When Cs2GeI4 (I4/mmm, No. 139) is calculated with r2SCAN+rVV10 shifted to the HSE06 gap, the ordinary-ray index of refraction at a wavelength of 589 nm is 2.95 and the refractive index at 589 nm for light polarized along c is 2.28.
When AuRb2H3 (C2/c, No. 15) is calculated with r2SCAN shifted to the HSE06 gap, the index of refraction at 589 nm approximately perpendicular to the bc-plane is 1.94, the refractive index at 589 nm at 3° to the c axis is 2.03 and the refractive index n_b at 589 nm is 2.31.
When C2H4N8O2Zn (C2/c, No. 15) is calculated with r2SCAN+rVV10 shifted to the HSE06 gap, the refractive index at 589 nm at 13° to the c axis is 1.53, the refractive index n_b at 589 nm is 1.84 and the refractive index at 589 nm in a direction 51° from the a axis is 1.95.
We ran r2SCAN+U+rVV10 shifted to the HSE06 gap on Cr(NH3)2HP2O7·3H2O (P-1, No. 2) and found that its index of refraction at 43° to the b-axis for a wavelength of 589 nm is 1.57, its refractive index at 589 nm in a direction 21° from the a axis is 1.58 and its refractive index at 589 nm at 31° to the c axis is 1.59.
When SrAg2TiS4 (I222) is calculated with r2SCAN shifted to the HSE06 gap, the RI at 589 nm (along a) is 3.02, the refractive index n_b at 589 nm is 3.17 and the refractive index at 589 nm for light polarized along c is 2.62.
When Pd2CsTe3 (P-3m1, No. 164) is calculated with r2SCAN+rVV10 shifted to the HSE06 gap, the ordinary-ray index of refraction at a wavelength of 589 nm is 4.38 and the refractive index at 589 nm for light polarized along c is 3.29.
We ran r2SCAN shifted to the HSE06 gap on ZrMnAgS4 (Imma, No. 74) and found that its RI at 589 nm (along a) is 3.22, its refractive index n_b at 589 nm is 3.54 and its refractive index at 589 nm for light polarized along c is 2.64.
We ran r2SCAN shifted to the HSE06 gap on ULi5S5 (C2/m, No. 12) and found that its refractive index at 589 nm in a direction 23° from the a axis is 2.35, its refractive index n_b at 589 nm is 2.38 and its refractive index at 589 nm at 43° to the c axis is 2.40.
We ran r2SCAN shifted to the HSE06 gap on AgHoSe2 (I4_1md, No. 109) and found that its ordinary-ray index of refraction at a wavelength of 589 nm is 3.08 and its refractive index at 589 nm for light polarized along c is 2.92.
When ZnRbBr3 (Cmc2_1, No. 36) is calculated with r2SCAN+rVV10 shifted to the HSE06 gap, the RI at 589 nm (along a) is 1.85, the refractive index n_b at 589 nm is 1.79 and the refractive index at 589 nm for light polarized along c is 1.80.
We ran r2SCAN+U shifted to the HSE06 gap on V4MgO10 (Pmm2, No. 25) and found that its RI at 589 nm (along a) is 2.29, its refractive index n_b at 589 nm is 2.38 and its refractive index at 589 nm for light polarized along c is 2.26.
When Bi2Pd4Zr3Sb2 (I-42m, No. 121) is calculated with r2SCAN shifted to the HSE06 gap, the ordinary-ray index of refraction at a wavelength of 589 nm is 5.37 and the refractive index at 589 nm for light polarized along c is 5.73.
When selenium (Se) (P2_12_12_1, No. 19) is calculated with r2SCAN+rVV10 shifted to the HSE06 gap, the RI at 589 nm (along a) is 3.06, the refractive index n_b at 589 nm is 3.06 and the refractive index at 589 nm for light polarized along c is 2.94. Measurements on Se (P3121) find a refractive index of 3 (at 589 nm, in the basal plane, uniaxial form). Measurements on Se (trigonal, P3121) find a refractive index of 3.4 (single crystal, at 10600 nm, along c).
When Bi2TeSeCl2 (P3m1) is calculated with r2SCAN shifted to the HSE06 gap + spin-orbit coupling, the ordinary-ray index of refraction at a wavelength of 589 nm is 3.71 and the refractive index at 589 nm for light polarized along c is 3.10.
When RbTlAl2Cl8 (R-3) is calculated with r2SCAN shifted to the HSE06 gap + spin-orbit coupling, the ordinary-ray index of refraction at a wavelength of 589 nm is 1.72 and the refractive index at 589 nm for light polarized along c is 1.71.
When C14H11Br2N3O2 (P-1, No. 2) is calculated with r2SCAN+rVV10 shifted to the HSE06 gap, the refractive index at 589 nm in a direction 26° from the a axis is 1.66, the index of refraction at 49° to the b-axis for a wavelength of 589 nm is 1.91 and the refractive index at 589 nm at 33° to the c axis is 2.07.
When CuCaF6 (C2/m, No. 12) is calculated with r2SCAN shifted to the HSE06 gap, the refractive index n_b at 589 nm is 2.16, the refractive index at 589 nm in a direction 22° from the a axis is 2.18 and the refractive index at 589 nm at 44° to the c axis is 2.58.
We ran r2SCAN shifted to the HSE06 gap on Ba2Ag(BO3)2 (C2/m) and found that its refractive index n_b at 589 nm is 6.10, its refractive index at 589 nm in a direction 3° from the a axis is 1.80 and its principal refractive index at 589 nm (axis nearly normal to the ab plane) is 1.99.
When ScMoO4Cl (C2/m) is calculated with r2SCAN shifted to the HSE06 gap, the refractive index at 589 nm in a direction 12° from the a axis is 1.93, the refractive index n_b at 589 nm is 1.94 and the refractive index at 589 nm at 42° to the c axis is 1.95.
When C13H8Cu2N2O5 (C2/c, No. 15) is calculated with r2SCAN+rVV10 shifted to the HSE06 gap, the refractive index at 589 nm at 35° to the c axis is 1.74, the refractive index n_b at 589 nm is 1.79 and the refractive index at 589 nm in a direction 41° from the a axis is 1.96.
When C5H4O4N2 (P2_1, No. 4) is calculated with r2SCAN+rVV10 shifted to the HSE06 gap, the refractive index at 589 nm in a direction 10° from the a axis is 2.02, the refractive index at 589 nm at 14° to the c axis is 2.20 and the refractive index n_b at 589 nm is 2.37.
When C9H7CrO3 (P-1) is calculated with r2SCAN+rVV10 shifted to the HSE06 gap, the refractive index at 589 nm in a direction 22° from the a axis is 1.99, the index of refraction at 46° to the b-axis for a wavelength of 589 nm is 2.03 and the refractive index at 589 nm at 34° to the c axis is 2.19.
When TlFeSbF6 (P1) is calculated with r2SCAN+U shifted to the HSE06 gap, the refractive index at 589 nm in a direction 20° from the a axis is 1.70, the index of refraction at 56° to the b-axis for a wavelength of 589 nm is 1.75 and the refractive index at 589 nm at 24° to the c axis is 1.77.
We ran r2SCAN shifted to the HSE06 gap on CuFeLi3H6 (R-3m, No. 166) and found that its ordinary-ray index of refraction at a wavelength of 589 nm is 2.07 and its refractive index at 589 nm for light polarized along c is 2.35.